short-circuited Al(001)/BaTiO₃(001)/Al(001) capacitor with a tetragonal P4mm film, 16 cation planes thick, ending in TiO2 below and BaO above, fcc Al strained to fit the film, abrupt single-domain model, polarized toward the top interface, polarity named as it started, at the interface that the polarization points toward
functional: r2SCAN+rVV10
remark: not checked against measurements; the film lost most of its polarization as it relaxed; an electrode reconstructed
areal density of O(film)–Al(electrode) contacts: 6.4 per nm²
minimum O(film)–Al(electrode) interatomic distance d_min: 1.78 Å
average O(film)–Al(electrode) contact distance: 1.78 Å
areal density of Ba(film)–Al(electrode) contacts: 31.8 per nm²
minimum Ba(film)–Al(electrode) interatomic distance d_min: 3.32 Å
average Ba(film)–Al(electrode) contact distance: 3.57 Å